DFT results

When the fourth intermediate in the aqueous cleavage of the Ge-N bond of GeF3-NHGe(OH)3 (a cluster model of the oxidised surface of a nitride of Ge) by HCl (3 further explicit waters, etchant at 1 mol/L, its parts already together, associative path; at this point: adduct) is calculated with ωB97M-V/SMD//B3LYP-D4, the Ge-N WBO (bond to leaving group) is 0.43, the IAO partial charge of the central Ge is 1.65 e and the q_IAO(leaving N) is -0.88 e.
When the Nb–vacancy complex (Nb_Zr–V_O) in monoclinic zirconium(IV) oxide (P21/c) (charge -2, spin 1/2, on the O site with 4 Zr at a mean 2.21 Å, about C1 symmetry, nucleus: Zr with 7 O at 2.05 to 2.28 Å, 3.47 Å from the atom with the most spin) is calculated with hybrid DFT (HSE06), the spin density integrated over the atom's Voronoi cell is 0.002 electrons, the PAW-sphere s spin population of the atom is 0.002 electrons and the d-orbital spin population in the atom's PAW sphere is 0.001 electrons.
When argon trapped by the silicon vacancy in trinickel silicide (Pm-3m) (Ar coordinated by 12 Ni) is calculated with DFT (r2SCAN), the lowest of the three local vibrational mode energies of Ar (host atoms fixed) is 22 meV, the energy quantum of the second-highest of the three localised argon vibrations with the host held fixed is 22 meV and the highest of the three localised-mode energies of argon (frozen host) is 22 meV.
We ran PBEsol on HSE06 geometries on Cd on Ti's site in tetragonal SrTiO3 (I4/mcm) (charge -1, spin 1/2, about C1 symmetry, nucleus: O with 2 Ti at 2.02 to 2.09 Å, 1 O at 2.24 Å and 2 Sr at 2.64 to 2.80 Å, with the most spin) (remark: this charge is never the stable one; some of the distortion may be the host's own) and found that its isotropic hyperfine interaction with the oxygen-17 nucleus is -33.8 MHz, its anisotropic ¹⁷O hyperfine coupling constant b (A∥ = a + 2b) is -61.4 MHz, its ¹⁷O quadrupolar coupling constant CQ is -5.72 MHz and its spin density integrated over the atom's Voronoi cell is 0.405 electrons.
When the La–W complex (La_Hf–W_Hf) in monoclinic hafnium(IV) oxide (charge -1, spin 1, about C1 symmetry, nucleus: Hf with 7 O at 2.05 to 2.26 Å, 3.4 Å from the atom with the most spin) is calculated with r²SCAN on HSE06 geometries (remark: hardly checked against measurements for such a metal; the isotropic part lacks core polarization), the A_iso(¹⁷⁷Hf) is 6.74 MHz and the axial part (A∥ − A_iso)/2 of the ¹⁷⁷Hf hyperfine tensor is -0.21 MHz.
When the band of the bend of OH bonded to Si (mixed with the Si-O stretch of OH bonded to Si; motion of the slab's own bonds; 5 modes per cell) at the reacting site after the step Hf-O-H* + ZrCl4 → Hf-O-ZrCl3* + HCl (earlier: HfCl4 binds at O-H and loses Cl as HCl, then H2O replaces the grafted group's Cl with OH, releasing HCl (three times)) on α-cristobalite SiO2(101) with 4.9 single silanols per nm² (1.6 nm² cell) is calculated with DFT (PBEsol) (remark: not checked against measurements; the product may have lower forms), the IR intensity per cell with the field normal to the surface is 230 km/mol.
We ran r²SCAN+rVV10 on the reaction Sn(CH3COO)2* + 2 F* → Sn vacancy + SnF2(CH3COO)2(g) at a top Sn atom (originally bonded to 6 F) on SnF4(001) (1.65 nm² surface cell) (remark: not checked against measurements) and found that its E_des of the etch product is 4.01 eV.
When the Al primary knock-on atom (PKA) in aluminium nitride (P63mc) (wurtzite phase, PKA bonded to 4 N, 192 atoms, T = 0 K, launched ~3° off [000-1] and 69° off the vector to a bonded neighbor, aimed to miss the N atom 3.1 Å ahead by 0.2 Å) is calculated with r²SCAN molecular dynamics (remark: not checked against measurements), the stored energy E_stored of the relaxed displacement damage from a primary knock-on atom of 106 eV is 11.96 eV.
We ran RPBE//rev-vdW-DF2 on the reaction IrCl(CO)3* + Zn* → Ir(CO)3* + ZnCl* on Ir(111) precovered with 15.5 Zn per nm² (1.03 nm² cell) (remark: it may split as it lands; the barrier may be too low, as DFT didn't follow the whole path; DFT didn't follow the whole path; the top lies below the separated reactants or products) and found that its Ea relative to separately adsorbed reactants is -0.64 eV.
We ran HSE06 on r²SCAN geometries on an O atom (bonded to 2 In and 2 Zn; to 3 In and 1 Zn without the defect; 3.84 Å from the defect) at an O vacancy holding one H (charge -1; as H on metal; the missing O was bonded to 4 In; nearest metals In at 2.0 Å, In at 2.2 Å, In at 2.3 Å, In at 2.4 Å and Zn at 3.3 Å) in a-InZnO (In:Zn = 5:1) (remark: such values missed their lab check; a learned potential made the glass; it may ionize in a larger cell; metals trap two of the electrons, and in HSE06 such forms are almost never as stable as charge +1) and found that its NQCC C_Q for ¹⁷O is -2.37 MHz.
When N_O with added H near the a-Al2O3/a-In3GaZn2O8 interface (at a depth of 0.1 Å in amorphous In3GaZn2O8 from interface 1) is calculated with DFT (r2SCAN) (remark: one site in one model; includes a wider rearrangement of the stack; an unsure charge correction; its depth differs with its charge; the passivant doesn't stay bonded at the defect; not checked against measurements), the binding energy (positive if bound) relative to interstitial H 5.3 Å into the amorphous In3GaZn2O8, Fermi level at mid-gap of amorphous In3GaZn2O8 is -0.81 eV.
We ran harmonic transition-state theory on RPBE//rev-vdW-DF2 on the dissociation of adsorbed HCOOH to adsorbed HCO and OH on the Ru(0001) surface with CH2CHCHCH2 preadsorbed at a coverage of 2.0 nm⁻² (surface cell area 1.02 nm²) (remark: an adsorbed state may be short-lived) and found that its log10 kb (s⁻¹ per site, unit coverages) at 300 °C is 6.0.
When an O atom (bonded to 3 Ga at 1.86 to 1.95 Å) in a-Ga2O3 (sample 8, generated by quenching, no defect introduced) is calculated with r²SCAN with semicore states (remark: such values missed their lab check; a learned potential made the glass), the NQCC C_Q for ¹⁷O is 6.21 MHz.
We ran PBEsol on rescaled r²SCAN geometries on a free-standing (110) slab, 1.14 nm thick, of copper (Fm-3m) (slab of 9 atomic layers, ordered N adlayer (5.5 atoms/nm²) on the top surface, 300 K, transport along [1-10]) (remark: not checked against measurements) and found that its width-normalised Sharvin conductance GSh/W is 8.81 G₀/nm, its area-normalized ballistic conductance is 0.602 ×10¹⁵ S/m², its per-area ballistic conductance ratio (G/A)/(G/A)_bulk is 0.509, its σ/σ_bulk in the constant relaxation time approximation with τ = τ_bulk is 0.252 and its ballistic conductance normalized to the clean-film value in the same crystallographic direction is 0.510.
When gaseous PH2(hmds) (name: (bis(trimethylsilyl)amino)phosphine) is calculated with ωB97M-V//ωB97X-D3(BJ), the weight of N-centered 2p orbitals in the vertical-ionization hole orbital is 52 %, the weight of C-centered 2p orbitals in the vertical-ionization hole orbital is 18 %, the weight of P-centered 3p orbitals in the vertical-ionization hole orbital is 12 %, the weight of H-centered 1s orbitals in the vertical-ionization hole orbital is 10 % and the RMS radius of the vertically ionized orbital is 2.1 Å.
When gas-phase Ni(dmap)2 + OH ⟶ Ni(CH3N(CH2)CH2CH(CH3)O)(dmap) + H2O (dmap: 1-dimethylamino-2-propoxide) is calculated with transition-state theory with Eckart tunneling on r²SCAN-D4//ωB97X-D3(BJ) (ωB97X-V for some structures) (remark: not checked against measurements; overstated, as the saddle lies below the reactants), the log10 k at 100 °C (high-pressure limit, k in cm³ molecule⁻¹ s⁻¹) is -9.3, the log10 k at 200 °C (high-pressure limit, k in cm³ molecule⁻¹ s⁻¹) is -9.2, the log10 k at 300 °C (high-pressure limit, k in cm³ molecule⁻¹ s⁻¹) is -9.2 and the log10 k at 400 °C (high-pressure limit, k in cm³ molecule⁻¹ s⁻¹) is -9.1.
We ran LAK with a full core hole on r²SCAN geometries on an O atom (neighbours Zn at 2.03 Å (which has 5 O), In at 2.14 Å (6 O), Zn at 2.15 Å (4 O), In at 2.19 Å (5 O)) in a-InZnO (In:Zn = 1:2) (quenched, defect-free, sample ID 4, 1 eV broadening applied, energy calibrant: measured ZnO peak) (remark: not checked against measurements; a learned potential made the glass) and found that its O K-edge absorption intensity at the top of peak 1 of 2 (as a cross section) is 1.00 Mb and its O K-edge absorption cross section at the 2nd of 2 peaks is 0.77 Mb.
We ran PBEsol on HSE06 geometries on Mg on Si's site next to Mg on Si's site in 4H-SiC (P63mc) (4H polytype, charge -1, spin 3/2, on the hexagonal site of Si and the quasi-cubic site of Si, about C1 symmetry, nucleus: Si with 4 C at 1.81 to 1.89 Å, 3.89 Å from the atom with the most spin) and found that its spin density integrated over the atom's Voronoi cell is 0.011 electrons.
When a Zn atom (bonded to 4 O; 3.93 Å from the defect) at an O vacancy holding two H (charge 0; as two H on metals; the missing O was bonded to 3 In; nearest metals In at 2.1 Å, In at 2.2 Å, In at 2.2 Å, In at 3.0 Å and In at 3.4 Å) in amorphous oxide with a metal composition of In:Ga:Zn = 4:1:1 is calculated with DFT (r2SCAN) (remark: not checked against measurements; a learned potential made the glass; with the core hole its sign may differ), the initial-state Zn 1s core-level binding energy shift relative to the Zn average in the defect-free film is -0.15 eV and the initial-state Zn 1s core-level binding energy shift relative to the same atom in the defect-free structure is 0.15 eV.
We ran DFT (r2SCAN) on an O atom (bonded to 2 In and 1 Ga; 3.57 Å from the defect) at interstitial H (charge -1; as H on metal; nearest metals Ga at 1.7 Å, In at 2.1 Å, In at 2.1 Å, In at 2.9 Å and Ga at 3.2 Å) in amorphous oxide with a metal composition of In:Ga:Zn = 3:2:1 (remark: not checked against measurements; a learned potential made the glass; usually not the lowest form at this charge; without the cell's charged background, about 0.2 eV higher per unit of positive charge; with the core hole its sign may differ) and found that its initial-state O 1s core-level binding energy shift relative to the O average in the defect-free film is -0.05 eV and its initial-state O 1s core-level binding energy shift relative to the same atom in the defect-free structure is 0.06 eV.
We ran HSE06 on r²SCAN geometries on 3C-SiC (F-43m) with O on 6.25% of the Si sites (3.0×10²¹ cm⁻³) (periodic array of neutral dopants, at the undoped r2SCAN lattice, site symmetry mm2, no spin-orbit coupling) (remark: not checked against measurements) and found that its root-mean-square matrix element for electron scattering by dopants, multiplied by the cell volume, at wavevector transfer 1.44 Å⁻¹ and 0.00 eV from the band edge is 28 eV Å³.
When an N dangling bond (backed by two Al and one Ga) with Se in place of the N near the interface of Si3N4 on the polar faces of Al0.25Ga0.75N (1.0 Å into the Al0.25Ga0.75N from interface 2, the N face, (000-1), of Al0.25Ga0.75N against Si3N4) is calculated with DFT (r2SCAN) (remark: one site in one model; the carrier is trapped on other atoms nearby; its depth differs with its charge; the same calculation in HSE06 missed its lab check), the energy of the +2/+1 transition level relative to the valence-band edge of Al0.25Ga0.75N is 0.28 eV.
We ran HSE06-D3(BJ)//r²SCAN+rVV10 on the reaction N-H* + Ga(NMe2)3 → N-Ga(NMe2)2* + HNMe2 (first ligand exchange) on (0001) surface of β-Si3N4 covered with NH2 (6.0 nm⁻²) and NH (6.0 nm⁻²) (1.50 nm² supercell) (remark: not checked against measurements) and found that its energy change on reactant adsorption (adsorbed minus separated) is -1.22 eV, its energy of the separated products relative to the separated reactants is -0.53 eV, its energy of the separated products relative to the separated reactants for the best site identified is -0.89 eV, its energy of the adsorbed products relative to the separated reactants, prior to desorption is -1.66 eV and its gaseous product desorption energy is 1.13 eV.
We ran harmonic transition-state theory on rev-vdW-DF2 on the bond scission step SiH2I2* → SiHI2* + H* on the Co/Si-terminated (100) facet of CoSi at an initial coverage of 8.5 Cl* per nm² (surface cell area 1.17 nm²) (remark: this method missed its lab check on clean surfaces' barriers; the surface itself rearranges; the layer rearranges into a higher form than its reference, and a lower one may exist) and found that its log10 kb (s⁻¹ per site, unit coverages) at 300 °C is 9.0.